crystal & space group & theory & TO phonon at Γ [cm⁻¹] & expt. \\
\hline
lithium iodide (LiI) & Fm3̄m, cubic & rev-vdW-DF2 & 145 & zone-centre TO phonon = 144 cm⁻¹ (NaCl structure) \\